Computed values

1T-molybdenum ditelluride by vdW-DF-cx -> magnetic moment 0.0 μB per atom
NbTi3C4 (I4/mmm) by DFT-r2SCAN -> magnetic moment 0.0 μB per atom
W2NdPrN6 (R3) by r²SCANh (remark: 4f moments left out) -> magnetic moment 0.0 μB per atom
Y8ZnHf7N16 (R-3m) by DFT-r2SCAN -> magnetic moment 0.0 μB per atom
RaSiI (I-4) by DFT-r2SCAN -> magnetic moment 0.0 μB per atom
Al32O47 (C2) by DFT-r2SCAN -> magnetic moment 0.0 μB per atom
NbTeS4 (P21/c) by vdW-DF3-opt2 -> magnetic moment 0.0 μB per atom
Cu2BeSiSe4 (Pc) by DFT-r2SCAN -> magnetic moment 0.0 μB per atom
Sr2PdTiO5 (Cmcm) by DFT-r2SCAN -> magnetic moment 0.0 μB per atom
LiCu (Pm-3m) by DFT-r2SCAN -> magnetic moment 0.0 μB per atom
AlGa2CaON3 (P63mc) by DFT-r2SCAN -> magnetic moment 0.0 μB per atom
Au2SiTe3 (Cc) by r²SCAN+rVV10 -> magnetic moment 0.0 μB per atom
Ti2CuBSe2 (P3m1) by DFT-r2SCAN -> magnetic moment 0.0 μB per atom
MoSi2 (P6222) by r²SCANh -> magnetic moment 0.0 μB per atom
SrHoNiH5 (Pbcm) by DFT-r2SCAN (remark: 4f moments left out) -> magnetic moment 0.0 μB per atom
NdPrTe2 (R-3m) by r²SCAN+rVV10 (remark: 4f moments left out) -> magnetic moment 0.0 μB per atom